Relaxed structures from a DFT study of the aqueous oxidation of the Si-Si bond of SiH(OH)-SiH2 in the ring SiH(OH)(SiH2)5 (a cluster model of amorphous silicon) by peracetic acid; 3 further explicit waters, multistep oxidation

They can include metastable forms and fragments. Learned potentials proposed many of the starting structures.

The reactants' complex (2 C, 22 H, 7 O and 6 Si atoms, singlet), relaxed in B3LYP-D4 in a continuum of water:
37
pbc="F F F"
O 0.261 -1.243 -1.994
Si 1.184 0.064 -2.477
Si -0.141 1.816 -3.326
Si -1.579 2.731 -1.706
Si -0.435 3.227 0.287
Si 0.914 1.453 1.03
Si 2.435 0.904 -0.669
O 1.211 -3.417 -0.909
O 1.924 -2.837 0.185
C 1.157 -2.631 1.279
C 1.99 -2.125 2.416
O -0.037 -2.854 1.303
O -1.674 -1.546 3.147
O -2.792 0.148 1.301
O -2.169 -1.05 -1.064
H -0.656 -1.106 -1.6
H 2.085 -0.453 -3.542
H 0.8 2.883 -3.77
H -0.925 1.372 -4.513
H -2.187 3.982 -2.241
H -2.687 1.78 -1.429
H 0.454 4.394 0.027
H -1.409 3.629 1.341
H 1.615 1.843 2.286
H 0.079 0.263 1.325
H 3.455 -0.071 -0.194
H 3.145 2.139 -1.107
H 0.845 -2.596 -1.376
H 2.293 -2.994 3.023
H 2.891 -1.61 2.06
H 1.379 -1.458 3.038
H -1.05 -2.048 2.576
H -1.107 -1.078 3.779
H -3.752 0.115 1.428
H -2.418 -0.429 2.013
H -2.725 -0.605 -1.722
H -2.374 -0.593 -0.206

The products' complex (2 C, 22 H, 7 O and 6 Si atoms, singlet), relaxed in B3LYP-D4 in a continuum of water:
37
pbc="F F F"
O -0.66 -1.178 1.595
Si -1.914 -0.515 0.766
Si -2.25 1.749 1.295
Si -0.454 3.124 0.657
Si 0.207 2.643 -1.547
Si -1.692 2.05 -2.8
Si -2.136 -0.222 -2.372
O -1.582 -0.635 -0.855
O 1.633 0.118 1.629
C 2.594 0.325 0.882
C 3.623 1.377 1.173
O 2.788 -0.323 -0.242
O -0.265 -3.782 2.354
O 1.005 -1.928 -1.138
O 1.091 -4.367 0.056
H 0.235 -0.738 1.557
H -3.085 -1.37 1.073
H -2.545 1.889 2.748
H -3.45 2.204 0.536
H 0.684 2.989 1.603
H -0.922 4.538 0.701
H 0.893 3.824 -2.141
H 1.157 1.502 -1.563
H -1.468 2.225 -4.261
H -2.845 2.901 -2.401
H -1.39 -1.072 -3.332
H -3.583 -0.55 -2.459
H -1.123 -4.22 2.461
H 4.624 1.041 0.871
H 3.604 1.653 2.234
H 3.37 2.266 0.571
H 0.569 -4.253 0.89
H -0.479 -2.845 2.128
H 0.104 -1.574 -1.015
H 2.032 -0.972 -0.495
H 0.621 -5.05 -0.447
H 1.006 -2.825 -0.712

An intermediate (2 C, 22 H, 7 O and 6 Si atoms, singlet), relaxed in B3LYP-D4 in a continuum of water:
37
pbc="F F F"
O -1.025 2.479 1.558
Si -0.483 1.17 0.449
Si 1.04 2.391 -0.869
Si 2.821 1.052 -1.61
Si 3.829 -0.068 0.192
Si 2.337 -1.434 1.384
Si 0.539 -0.138 2.15
O -0.115 -0.464 -0.58
O -0.534 -0.277 -1.956
C -0.178 -1.29 -2.759
C -0.566 -1.004 -4.181
O 0.396 -2.291 -2.372
O -3.641 -0.854 1.885
O -2.064 -2.068 0.35
O -2.942 1.294 2.952
H -2.214 1.802 2.478
H -1.882 1.039 -0.032
H 1.625 3.515 -0.078
H 0.383 3.025 -2.051
H 2.364 0.056 -2.615
H 3.861 1.888 -2.282
H 4.359 0.96 1.135
H 5 -0.861 -0.284
H 1.871 -2.551 0.519
H 3.079 -2.05 2.524
H -0.443 -1.009 2.86
H 1.08 0.795 3.184
H -3.295 0.057 2.309
H -1.246 -0.147 -4.261
H 0.356 -0.789 -4.745
H -1.029 -1.903 -4.612
H -4.436 -0.659 1.359
H -2.941 -1.323 1.253
H -1.652 -2.82 0.803
H -1.31 -1.522 -0.009
H -2.606 1.12 3.845
H -0.337 2.88 2.111

An intermediate (2 C, 22 H, 7 O and 6 Si atoms, singlet), relaxed in B3LYP-D4 in a continuum of water:
37
pbc="F F F"
O -1.03 2.64 1.574
Si -0.481 0.908 0.252
Si 0.984 2.347 -0.883
Si 2.827 1.07 -1.582
Si 3.793 -0.031 0.257
Si 2.292 -1.424 1.411
Si 0.446 -0.165 2.132
O -0.203 -0.595 -0.702
O -0.584 -0.362 -2.08
C -0.13 -1.333 -2.903
C -0.478 -1.01 -4.325
O 0.486 -2.303 -2.516
O -3.596 -0.923 2.063
O -2.106 -2.408 0.267
O -2.89 1.506 3.104
H -1.726 2.292 2.206
H -1.935 1.018 0.02
H 1.463 3.421 0.03
H 0.322 3.004 -2.044
H 2.406 0.072 -2.6
H 3.856 1.944 -2.214
H 4.276 1.007 1.211
H 4.981 -0.815 -0.186
H 1.849 -2.54 0.534
H 3.001 -2.023 2.578
H -0.553 -1.021 2.825
H 0.915 0.865 3.097
H -3.11 0.621 2.715
H -1.249 -0.232 -4.396
H 0.439 -0.655 -4.821
H -0.81 -1.929 -4.828
H -4.476 -0.876 1.663
H -3.046 -1.428 1.415
H -1.635 -3.118 0.73
H -1.397 -1.859 -0.133
H -2.57 1.315 3.999
H -0.33 3.021 2.129

A reactant or product on its own (12 H, 2 O and 6 Si atoms, singlet), relaxed in B3LYP-D4 in a continuum of water:
20
pbc="F F F"
O -0.842 -1.951 -1.898
Si 0.13 -0.642 -2.195
O 1.483 -0.684 -1.267
Si 2.263 -1.141 0.117
Si 0.816 -0.993 1.962
Si -0.182 1.133 2.063
Si -1.867 1.348 0.442
Si -0.996 1.367 -1.74
H -1.389 -1.972 -1.098
H 0.55 -0.814 -3.603
H 3.419 -0.227 0.299
H 2.782 -2.523 -0.053
H 1.596 -1.259 3.203
H -0.251 -2.027 1.853
H 0.858 2.176 1.846
H -0.769 1.35 3.416
H -2.804 0.199 0.576
H -2.642 2.598 0.682
H -0.05 2.507 -1.885
H -2.104 1.555 -2.719
